r2SCAN ΔSCF predicts that an In atom (neighbours O at 2.19, 2.20, 2.20, 2.29 and 2.63 Å; H at 1.76 Å; nearest metal Zn at 3.03 Å; 1.76 Å from the defect) at an O vacancy holding two H (charge 0; as two H on metals; the missing O was bonded to 2 In and 2 Zn; nearest metals In at 2.0 Å, Zn at 2.0 Å, Zn at 2.2 Å, In at 2.7 Å and Ga at 3.3 Å) in amorphous phase of InGaZnO4 (3 K/ps quench) (remark: not checked against measurements; a learned potential made the glass) has an In 3d chemical shift in binding energy, referenced to the average of all In sites in the defect-free film of 0.48 eV. r2SCAN ΔSCF predicts that an In atom (with a share of the trapped electrons; neighbours O at 2.06, 2.14 and 2.21 Å; nearest metal In at 2.94 Å; 1.52 Å from the defect) at an O vacancy with one H 2.8 Å away (charge -1; as H on metal; the missing O was bonded to 3 In; the metals nearest to the vacant site are In at 1.5 Å, In at 1.9 Å, In at 2.3 Å, In at 2.8 Å and In at 3.4 Å) in a-InZnO (In:Zn = 5:1) (remark: not checked against measurements; a learned potential made the glass; metals trap two of the electrons, and in HSE06 such forms are almost never as stable as charge +1; without the cell's charged background, about 0.2 eV higher per unit of positive charge) has an In 3d chemical shift in binding energy, referenced to the average of all In sites in the defect-free film of 0.15 eV. LAK ΔSCF on r2SCAN geometries gives an In atom (with a share of the trapped electrons; neighbours O at 2.14, 2.16 and 2.16 Å; H at 2.01 Å; nearest metal Zn at 2.76 Å; 1.71 Å from the defect) at an O vacancy holding one H (charge -1; as H on metal; the missing O was bonded to 4 In; nearest metals In at 1.7 Å, In at 2.4 Å, In at 2.5 Å, In at 2.5 Å and Zn at 2.8 Å) in a-InZnO (In:Zn = 2:1) (remark: not checked against measurements; a learned potential made the glass; it may ionize in a larger cell; metals trap two of the electrons, and in HSE06 such forms are almost never as stable as charge +1; includes a lasting rearrangement of the glass; without the cell's charged background, about 0.2 eV higher per unit of positive charge) an In 3d chemical shift in binding energy, referenced to the average of all In sites in the defect-free film of -0.41 eV. r2SCAN ΔSCF gives an In atom (neighbours O at 2.11, 2.14, 2.14, 2.14 and 2.34 Å; nearest metal Ga at 3.12 Å) in a-InGaZnO (In:Ga:Zn = 1:2:1) (defect-free, quenched sample 6) (remark: not checked against measurements; a learned potential made the glass) an In 3d chemical shift in binding energy, referenced to the average of all In sites in the defect-free film of 0.21 eV.